α-cristobalite SiO2(101) with 4.9 Cl per nm², etch step (*O)SiCl3 + HCl(g) → *OH + SiCl4(g) (HCl breaking the last Si-O back bond; once the site has reacted with 2 HCl), 1.63 nm² cell by RPBE//r²SCAN+rVV10 (remark: r2SCAN+rVV10 missed its lab check on barriers) => intrinsic activation barrier (referenced to the adsorbed reactants) 2.01 eV, E(TS) − E(separated reactants) 2.06 eV, reverse activation barrier with respect to the adsorbed final state 2.18 eV, largest forward energy span between any two states of the reaction profile, including desorption 2.06 eV
Ge(100)-(2×1), with one Br on each dimer atom, etch step (*Ge)2(*GeBr)GeBr + HF(g) → (*Ge)2GeBrF + *GeHBr (HF breaking the Ge-Ge dimer bond), 1.28 nm² cell by rev-vdW-DF2//r²SCAN+rVV10 (remark: r2SCAN+rVV10 missed its lab check on barriers) => intrinsic activation barrier (referenced to the adsorbed reactants) 1.69 eV, E(TS) − E(separated reactants) 1.46 eV, reverse activation energy 0.90 eV, overall activation energy (maximum energy increase from any state to any subsequent state) 1.69 eV